Computed values

We ran DFT-r2SCAN on an O atom (bonded to 4 In; 2.90 Å from the defect) at an O vacancy (charge +2; the missing O was bonded to 4 In; nearest metals In at 2.0 Å, In at 2.1 Å, In at 2.3 Å, In at 2.6 Å and In at 3.4 Å) in amorphous In-Zn oxide (In:Zn = 2:1) (remark: such values missed their lab check; a learned potential made the glass) and found that its ¹⁷O quadrupolar coupling constant C_Q is 1.78 MHz and its asymmetry parameter of the nuclear quadrupole interaction is 0.70.
When an O atom (neighbours Ga at 1.87 Å (which has 4 O), In at 2.13 Å (5 O), Zn at 2.15 Å (5 O), In at 2.55 Å (6 O); 3.91 Å from the defect) at interstitial H (charge -1; as H on metal; nearest metals Zn at 1.6 Å, Zn at 1.8 Å, Ga at 3.0 Å, Zn at 3.4 Å and Zn at 3.4 Å) in amorphous InGaZnO4 (cooled at 3 K/ps) is calculated with HSE06 on r²SCAN geometries (remark: such values missed their lab check; a learned potential made the glass; usually not the lowest form at this charge; includes a lasting rearrangement of the glass), the ¹⁷O quadrupolar coupling constant C_Q is -3.06 MHz and the asymmetry parameter of the nuclear quadrupole interaction is 0.50.
We ran DFT-r2SCAN on an O atom (bonded to 1 Ga and 2 Zn; 2.55 Å from the defect) at an O vacancy holding one H (charge -1; as H on metal; the missing O was bonded to 2 Ga and 1 Zn; nearest metals Ga at 1.8 Å, Zn at 2.0 Å, Ga at 2.4 Å, Zn at 2.5 Å and Zn at 3.1 Å) in amorphous indium gallium zinc oxide with an atomic ratio of In:Ga:Zn = 1:3:6 (remark: such values missed their lab check; a learned potential made the glass; it may ionize in a larger cell; metals trap two of the electrons, and in HSE06 such forms are almost never as stable as charge +1) and found that its ¹⁷O quadrupolar coupling constant C_Q is 5.03 MHz and its asymmetry parameter of the nuclear quadrupole interaction is 0.45.
We ran DFT-r2SCAN on an O atom (bonded to 4 Zn; 3.73 Å from the defect) at interstitial H (charge -1; as a hydroxyl; nearest metals Zn at 2.3 Å, Zn at 2.4 Å, Zn at 2.4 Å, Zn at 2.5 Å and In at 2.8 Å) in a-In-Zn-O (cation ratio In:Zn = 1:5) (remark: such values missed their lab check; a learned potential made the glass; it may ionize in a larger cell; metals trap two of the electrons, and in HSE06 such forms are almost never as stable as charge +1) and found that its ¹⁷O quadrupolar coupling constant C_Q is 2.69 MHz and its asymmetry parameter of the nuclear quadrupole interaction is 0.33.